Computed values

## C15 TaV₂ [Fd3̄m]
LAK results
electronic density of states near the Fermi level (within about 0.4 eV): 1.014 states/eV per atom

## Ti₂MnCo [Fm3̄m]
RPBE results
electronic density of states near the Fermi level (within about 0.4 eV): 0.543 states/eV per atom

## CuPt-ordered Ga₂AsSb [R3m]
GGA-PBE results
remark: doubtful
electronic density of states near the Fermi level (within about 0.4 eV): 0.051 states/eV per atom

## Hf3Zr2N5 [Immm], neutral N vacancy (site 2 of 3), 30-atom cell
r²SCAN results
electronic density of states near the Fermi level (within about 0.4 eV): 0.293 states/eV per atom

## LiPtF6 [R-3], neutral Li interstitial, 32-atom cell
GGA-PBE results
electronic density of states near the Fermi level (within about 0.4 eV): 0.479 states/eV per atom

## Hf₂GeSi₃ [C2]
GGA-PBEsol results
electronic density of states near the Fermi level (within about 0.4 eV): 0.309 states/eV per atom

## KNi₂Se₂ [I4/mmm]
r²SCAN results
electronic density of states near the Fermi level (within about 0.4 eV): 1.082 states/eV per atom

## SnCdSeTe [R3m], neutral Te vacancy (V_Te), supercell of 28 atoms
GGA-PBEsol results
electronic density of states near the Fermi level (within about 0.4 eV): 0.208 states/eV per atom